Simulation summary

[HSE06 on r²SCAN+rVV10 geometries] unsupported 6-cation-layer Hf₀.₅Zr₀.₅O₂ (100) slab cleaved from the antipolar Pbca phase, hkl relative to a 10.0 Å × 5.2 Å × 5.1 Å cell, alternating Hf and Zr cation planes, each surface covered with 2 NH₃ per 27 Å² cell (remark: not checked against measurements): surface energy (mean of both faces, relative to the crystal and free NH3 at 0 K) = 0.61 J/m², energy relative to the bulk monoclinic (P21/c) phase and free NH3 at 0 K = 223.3 meV per cation, energy of the crystal that it was cut from relative to the bulk monoclinic (P21/c) phase = 55.4 meV per cation